Simulation summary

Within ωB97M-V//r2SCAN+rVV10, AlCl3 on the (111) face of fluorinated bixbyite In2O3 with 10.1 F/nm² (0.56 intact molecules per nm²) (remark: not checked against measurements; one of several forms of this termination; a bond of the surface opens) is found to have an adsorption energy E_ads, with ½ E(Al2Cl6) as the adsorbate reference of -2.17 eV.
the gas-phase reaction Mo(OtBu)6 → Mo(OH)(OtBu)5 + Me2C=CH2 was studied in transition-state theory on PBE0-D3(BJ) (remark: not checked against measurements), where its log10(k∞/s⁻¹) at 200 °C equals -7.5, its log10(k∞/s⁻¹) at 300 °C equals -3.9 and its log10(k∞/s⁻¹) at 400 °C equals -1.3.
The band of the Si-H stretch of SiH3 bonded to Si (2 modes per cell) at the reacting site after the step Si2H6(g) → Si2H5* + H* (at two bonded surface atoms (bare Ge and bare Ge)) on otherwise H-saturated Ge(110) surface (in-plane cell area of 1.4 nm²) was studied in r2SCAN+rVV10 (remark: the product may have lower forms), where its intensity-weighted harmonic frequency ΣI_iω_i/ΣI_i equals 2198 1/cm, its band position with Morse anharmonic correction equals 2120 1/cm and its harmonic band position after H → D exchange equals 1574 1/cm.
The oxygen-oxygen pair (O_i–O_i) in alpha-Al2O3 (ground-state configuration in each charge state) was studied in DFT-HSE06 (remark: the supercell may bias an open shell's anisotropy; not checked against measurements), where its (+1/0) charge transition level above the VBM at -1.5% hydrostatic volume change equals 1.525 eV, its (+1/0) charge transition level above the VBM at +1.5% hydrostatic volume change equals 1.291 eV, its defect level E(+1/0) − E_v, (001) biaxial strain of +2% equals 1.647 eV, its ε(+1/0) − E_VBM for the lowest-energy orientation under [100] uniaxial stress at -1% strain equals 1.372 eV and its ε(+1/0) − E_VBM for the lowest-energy orientation under [100] uniaxial stress at +1% strain equals 1.512 eV.
Within CCSD(T)//ωB97X-D3(BJ), gaseous SiH(NH2) (name: amidohydridosilicon) (remark: not checked against measurements; more diffuse functions might bind the anion more; the ion is at best metastable) is found to have an AEA of -0.06 eV and an anion VDE of 0.14 eV.
Within DFT-r2SCAN, an O atom (bonded to 3 Ga; 3.08 Å from the defect) at an O vacancy (charge 0; the missing O was bonded to 3 Ga; nearest metals Ga at 1.3 Å, Ga at 1.7 Å, Ga at 2.4 Å, Ga at 3.3 Å and Ga at 3.7 Å) in amorphous Ga2O3 (a-Ga2O3) (remark: such values missed their lab check; a learned potential made the glass) is found to have a ¹⁷O quadrupole coupling constant (C_Q) of 6.36 MHz and an electric field gradient asymmetry parameter of 0.38.
Within DFT-PBEsol, TaN (space group No. 187) (WC-type phase, under pure shear stress on (10-11) along [-12-10]) is found to have a true shear stress at a shear strain of 1.4% of 3.30 GPa, a true shear stress at a shear strain of 3.5% of 8.33 GPa, a true shear stress at a shear strain of 7% of 16.5 GPa, a true shear stress at a shear strain of 10.5% of 23.5 GPa, a true shear stress at a shear strain of 14% of 28.9 GPa and a true shear stress at a shear strain of 17.5% of 31.3 GPa.
a substrate-free ZrO2 film with a thickness of 6 cation layers, cut parallel to the (001) plane of the polar Pca21 crystal (polar axis [001], 3 H2O added to each side of the 27 Å² surface cell, positive and negative refer to the as-cut polarization) was studied in r2SCAN+rVV10 (remark: not checked against measurements; the film left that phase as it relaxed, and what it became depends on the search), where its average Bader charge per cation in cation layer 1 from the P+ surface equals 2.70 e, its average Bader charge per cation in cation layer 2 from the P+ surface equals 2.68 e, its average Bader charge per cation in cation layer 3 from the P+ surface equals 2.68 e, its average Bader charge per cation in cation layer 4 from the P+ surface equals 2.68 e, its average Bader charge per cation in cation layer 5 from the P+ surface equals 2.68 e and its average Bader charge per cation in cation layer 6 from the P+ surface equals 2.70 e.
the aqueous cleavage of the Si-O bond of Si(CH(CH3)2)(OH)2-OSiH3 (a cluster model of a low-k film or a silane's monolayer) by HF (associative pathway, 3 additional explicit waters, etchant concentration 1 mol/L) was studied in LC-ωPBE-D3(BJ)/SMD//B3LYP-D4 (remark: this method missed its lab check), where its Gibbs free energy barrier at 25 °C (largest rise from the reactants or any preceding minimum) equals 70.5 kJ/mol and its log10 of the Eyring rate constant per bond (s⁻¹) at 25 °C and 1 M etchant equals 0.4.
gaseous MoBr2(CO)4⁻ (doublet, anion of: dibromotetracarbonylmolybdenum) was studied in ωB97X-D3(BJ), where its distance from the molybdenum centre to a ligand bromine atom equals 2.608 angstrom, its smallest molybdenum–carbon internuclear separation (central atom to ligand) equals 2.001 angstrom, its max. central atom-ligand distance d(Mo-C) equals 2.047 angstrom, its Br-Mo-Br bond angle equals 100 °, its smallest angle between Mo–Br and Mo–C bonds at the same Mo atom equals 87 ° and its largest ∠Br–Mo–C equals 173 °.
an O vacancy with added F near the interface of amorphous Al2O3 on amorphous InGaZn4O7 (0.2 Å into the amorphous InGaZn4O7 from interface 2) was studied in DFT-r2SCAN (remark: one site in one model; a lower structure may be missing; includes a wider rearrangement of the stack; not checked against measurements), where its passivation energy with respect to molecular F2 for E_F at midgap of amorphous InGaZn4O7 (exothermic < 0) equals -4.48 eV and its DFT reaction energy of HF passivation with 1/2 H2 by-product, E_F at mid-gap in amorphous InGaZn4O7 (negative values exothermic) equals -1.66 eV.
An unsupported (100) film with a thickness of 0.66 nm, made of CoSi (space group No. 198) (12 at. layers, each face Co/Si-term. and cut 0.87 Å above next Co/Si layer, ordered H(ads) on top face, 5.2 at./nm², T = 300 K, I ∥ higher-conductance in-plane <100>) was studied in PBEsol on rescaled r2SCAN geometries (remark: not checked against measurements), where its ballistic conductance per unit width G/W equals 3.47 G₀/nm, its G_ballistic/A equals 0.408 ×10¹⁵ S/m², its ratio of ballistic conductance per cross-sectional area to that of the bulk equals 5.40, its σ/σ_bulk in the constant relaxation time approximation with τ = τ_bulk equals 4.50 and its majority-spin fraction of the ballistic conductance equals 48 %.
Within rev-vdW-DF2, dissociation of adsorbed SiH3Br into SiH3* and Br* on Si-terminated NbSi2(10-12) (remark: this method missed its lab check; it probably has a faster way to split) is found to have an energy barrier for the surface reaction from the adsorbed initial state of 0.10 eV and an E_a,app (from the gas-phase reactant) of -0.91 eV.
Within DD-PBE0, substitutional N at the O site in low-density amorphous InGaZnO4 (ρ = 5.53 g/cm³) (at an O site originally bonded to Zn at 2.07 Å, In at 2.09 Å, In at 2.15 Å, Zn at 2.17 Å, Fermi level at the conduction band minimum, against ½N2 and ½O2) (remark: a learned potential made the glass; not checked against measurements, and a related check on crystals missed; a single hole may be bound too weakly; one site in one model) is found to have a defect formation energy E^f[X^q] for q = 0 of 4.51 eV.
Within r2SCAN with a full core hole, an O atom (of a hydroxyl; neighbours Zn at 2.02 Å (which has 4 O), In at 2.25 Å (5 O), In at 2.40 Å (5 O); H at 0.992 Å; 0.99 Å from the defect) at interstitial H (charge +1; as a hydroxyl; nearest metals Zn at 2.5 Å, In at 2.6 Å, Ga at 2.6 Å, In at 2.7 Å and In at 3.0 Å) in amorphous mixed oxide of indium, gallium and zinc in the atomic proportions 4:1:1 (remark: such values missed their lab check; a learned potential made the glass) is found to have an O K-edge XAS onset shift vs. the same atom in the defect-free structure of 2.01 eV and an O K-edge absorption centroid shift relative to the same atom without the defect of 1.09 eV.
An O atom (bonded to 1 Al at 1.88 Å and 2 Zr at 2.05 to 2.14 Å; 2.8 Å from the defect's centre; 1.7 Å into the amorphous ZrO2 from the interface) at an O vacancy (charge +2; 3.1 Å into the amorphous ZrO2 from the interface) in a stack of ZrO2 on Al2O3 (both amorphous) was studied in r2SCAN ΔSCF on HSE06 geometries (remark: atoms' shifts narrowly missed their lab check; one small model of the interface; includes a wider rearrangement of the stack), where its oxygen 1s binding energy minus its average over the interior of the amorphous ZrO2 lacking the defect equals 1.20 eV.
Within ωB97M-V//ωB97X-D3(BJ), gaseous TaF3(NH2)⁻ (anion of: amidotrifluorotantalum) is found to have a multiplicity of the electronic ground state of 1.
Within PBE0-D3(BJ)//ωB97X-D3(BJ), the gas-phase dissociative ionization e⁻ + B(SiMe3)Cl2 → B(SiMe3)Cl + Cl⁺ + 2 e⁻ (remark: not checked against measurements) is found to have a 0 K thermochemical threshold energy of 18.02 eV.
Within HSE06 on r2SCAN geometries, a Ga atom (bonded to 4 O; 3.11 Å from the defect) at an O vacancy holding one H (charge +1; as H on metal; the missing O was bonded to 2 Ga and 1 Zn; nearest metals Zn at 1.9 Å, Ga at 2.1 Å, Ga at 2.2 Å, Ga at 3.2 Å and Zn at 3.2 Å) in amorphous Ga-Zn mixed oxide with a molar Ga-to-Zn ratio of 1:1 (remark: such values missed their lab check; a learned potential made the glass) is found to have a ⁷¹Ga QCC (C_Q) of 18.7 MHz.
the dissociative attachment process e + SbFCl2 → F + SbCl2⁻ in the gas phase was studied in CCSD(T)//ωB97X-D3(BJ) (remark: not checked against measurements; a ground state's spin is unsure), where its 0 K thermochemical threshold energy equals 2.80 eV.
Within B3LYP-D4/C-PCM, the second intermediate in the aqueous oxidation of the Ge-Si bond of Ge(SiH3)(OH)2-SiH3 (a cluster model of SiGe) by peracetic acid (3 further explicit waters, etchant at 1 mol/L, multistep oxidation; at this point: with the bond whole) is found to have a Ge–Si distance to the leaving group of 2.479 angstrom.
An O atom (neighbours Ga at 1.78 Å (which has 4 O), Ga at 1.91 Å (5 O), In at 2.15 Å (6 O)) in amorphous mixed oxide of indium, gallium and zinc in the atomic proportions 2:1:2 (defect-free, melt-quenched sample 4) was studied in HSE06 ΔSCF on r2SCAN geometries (remark: not checked against measurements; a learned potential made the glass), where its ΔBE(O 1s) relative to the O mean in the defect-free film equals -0.12 eV.
Within r2SCAN+rVV10, the etch step (*NH)2(*O)Si(OH) + HF(g) → (*NH)(*O)SiF(OH) + *NH2 (HF breaking the Si-N back bond, with a neighbouring group of the surface as the proton's relay) on amorphous Si2N2O terminated with 1.7 NH2, 3.4 OH and 3.4 NH groups per nm² (Si site, starting coordination 2 O (1.62, 1.66 Å) + 2 N (1.70, 1.73 Å), rupture of the 1.70 Å bond, lateral cell area 1.18 nm²) (remark: its edge-sharing tetrahedra may be unusually reactive; one patch of a glass that a learned potential made; one site of one small amorphous model; the surface is metastable, as it has a lower form) is found to have a zero-point energy difference, product minus isolated reactants of 0.14 eV.
A Hf atom (bonded to 5 O at 2.00 to 2.13 Å and 2 N at 2.19 to 2.62 Å; bonded to the added N; 2.7 Å into the monoclinic HfO2(010) from the electrode's outer plane) at interstitial N (2.1 Å into the monoclinic HfO2(010) from the electrode's outer plane) in a stack of TiN(001)/monoclinic HfO2(010)/TiN(001) capacitor was studied in r2SCAN ΔSCF (remark: atoms' shifts narrowly missed their lab check; one small model of the interface; the stack has a lower, rebuilt form; includes a wider rearrangement of the stack; atoms move off their sites; without the defect, a final state screened by an electron from the metal, up to 1 eV under the poorly screened one; a final state screened by an electron from the metal, up to 1 eV under the poorly screened one; the frozen core made Hf's shifts 21% too large in test molecules), where its ΔE_B(Hf 4f) relative to the same atom in the defect-free system equals 0.14 eV.